DFT results

optB88-vdW//r2SCAN+rVV10 predicts that bis(tert-butylimido)bis(dimethylamido)molybdenum adsorbed on a full inhibitor layer of aniline (bound by aniline → C6H6N* + ½ H2; 4.5 per nm²) on clean (100)-oriented TiN surface (supercell area of 1.78 nm²) (remark: not checked against measurements; its electronic state is in doubt) has a molecular E_ads, negative for exothermic adsorption of -0.94 eV.
dielectric-dependent range-separated hybrid r2SCAN predicts that Pt on N's site in free-standing monolayer h-BN has a most stable charge state for E_F at midgap of 0.00 e, an upper end of the range of stable charges of 1 e and a lowest accessible stable charge state q of -1 e.
a collision-limit estimate on ωB97M-V//PBE0-D3(BJ) predicts that the gas-phase reaction ReF → Re + F (remark: not checked against measurements; a ground state's spin is unsure) has a common logarithm of an upper bound on the high-pressure-limit rate constant in s⁻¹ at 200 °C of -29.8, a common logarithm of an upper bound on the high-pressure-limit rate constant in s⁻¹ at 300 °C of -22.0 and a common logarithm of an upper bound on the high-pressure-limit rate constant in s⁻¹ at 400 °C of -16.5.
r2SCAN ΔSCF gives an In atom (with a share of the trapped electrons; neighbours O at 2.16, 2.17 and 2.18 Å; nearest metal Zn at 3.11 Å; 2.23 Å from the defect) at an O vacancy holding one H (charge -1; as H on metal; the missing O was bonded to 2 In and 1 Ga; nearest metals Ga at 1.8 Å, In at 2.2 Å, In at 2.4 Å, Ga at 3.4 Å and Zn at 3.5 Å) in amorphous mixed oxide of indium, gallium and zinc in the atomic proportions 3:1:2 (remark: not checked against measurements; a learned potential made the glass; it may ionize in a larger cell; metals trap two of the electrons, and in HSE06 such forms are almost never as stable as charge +1; without the cell's charged background, about 0.2 eV higher per unit of positive charge) a ΔE_B(In 3d) with respect to the pristine-film In average of -1.23 eV.
DFT (PBEsol) gives substitutional Ta on the Al site at the Σ3 (111)[1-10] symmetric tilt grain boundary of CsCl-type RhAl (area per solute atom of 0.61 nm²) (remark: not checked against measurements) a segregation energy at the most stable site, relative to a substitutional site in bulk RhAl (negative = favorable segregation) of -0.41 eV.
rev-vdW-DF2//r2SCAN+rVV10 gives the reaction Ru(dmbd)(CO)2* + H2 → RuH(CO)2(dmbd·H)* on amorphous Al2O3 with 7.2 OH per nm², carrying the product of Ru(dmbd)(CO)3 → Ru(dmbd)(CO)2* + CO (1.11 nm² cell) (remark: not checked against measurements; a higher saddle may lie on the way; an unconfirmed saddle; one patch of a glass that a learned potential made; the slab has a lower form) an activation barrier relative to the adsorbed state of 1.05 eV and a transition-state energy relative to the separated reactants of 0.95 eV.
ωB97M-V/SMD//B3LYP-D4 predicts that the second transition state in the aqueous cleavage of the Si-O bond of Si(OH)2-O in the ring Si(OH)2O(SiH2O)3 (a cluster model of SiO2) by water (helped by H3PO4) (3 further explicit waters, etchant at 1 mol/L, associative path; at this point: H transfer) has a Wiberg bond index of the Si–O bond to the leaving group of 0.41, an IAO atomic charge at the Si centre of 1.86 e and a net atomic charge of the leaving O from IAO population analysis of -0.90 e.
hybrid DFT (HSE06) gives C adatom on freestanding monolayer 1T-PtSe2 (remark: depends on the cell's size; the same atoms are lower as another defect; a hybrid suits the metal reservoir poorly; not checked against measurements) a formation energy when neutral (from graphite) of 4.48 eV.